Calculated properties

Q: What does r2SCAN give for O$_9$V$_2$Zn$_4$ (P2$_1$, No. 4)?
A: The hole effective mass along the b axis is 1.1 m0 and the hole band mass in a direction inclined at 3° to [001] is 16 m0.